Computed values

α-cristobalite SiO2(101) with 4.9 NH2 per nm², band of the antisymmetric N-H stretch of NH2 bonded to Hf and Si (one mode per cell) at the reacting site after the step N-H* + HfCl4 → N-HfCl3* + HCl, 1.6 nm² cell; HSE06-D3(BJ) (remark: one of several forms of this termination; the product may have lower forms); average length of the bonds undergoing the stretching vibration 1.017 Å
(2×1)-reconstructed Si(001) with all other surface sites left bare, band of the Ge-H stretch of GeH bonded to three Si (one mode per cell) at the reacting site before the step H* + H* → H2(g) (at the two atoms of one dimer (Si-H and Ge-H)), simulation cell of 2.4 nm²; rev-vdW-DF2; average length of the bonds undergoing the stretching vibration 1.554 Å